DFT results

compound  space group  case  functional  result
CsCdTlF4  I4mm, #107  -  r²SCAN  average electron effective mass 0.59 m0
ZrVSn  I4/mmm, #139  -  HSEsol+SOC  calculated bandgap energy 0.00 eV
Sc2InAl2N5  C2/m  -  r²SCAN  E_f -1.31 eV atom⁻¹
Rb4Au4SeS3  Imm2  -  r²SCAN  calculated bandgap energy 2.28 eV
Ga5P4Sb  R3m  at 4.5 GPa  GFN1-xTB (tight binding)  volume per atom 22.3 Å³ per atom
Na6OTe2  P-3m1, #164  -  SCAN+rVV10  volume per atom 22.7 Å³ per atom
Fr2CuCl5  P4/mmm, #123  -  r²SCAN  magnetic moment 0.14 μ_B/atom
Ti2N2O  I4/mmm, #139  -  HSE06  lowest optical phonon frequency at Γ (imaginary shown as negative) 214.5 cm^-1